Computed values

amorphous InGaZnO4 (cooled at 3 K/ps), O atom (bonded to 1 In, 1 Ga and 2 Zn; 2.78 Å from the defect) at an O vacancy holding one H (charge -1; as H on metal; the missing O was bonded to 3 Ga; nearest metals Ga at 1.9 Å, Ga at 2.4 Å, Ga at 2.5 Å, Ga at 2.7 Å and Zn at 3.4 Å) | DFT (r2SCAN) (remark: not checked against measurements; a learned potential made the glass; it may ionize in a larger cell; metals trap two of the electrons, and in HSE06 such forms are almost never as stable as charge +1; without the cell's charged background, about 0.2 eV higher per unit of positive charge; with the core hole its sign may differ) | O 1s binding energy shift in the initial-state approximation, relative to the O mean in the pristine film 0.43 eV | ΔE_B(O 1s, initial state) with respect to the same site in the defect-free cell 0.27 eV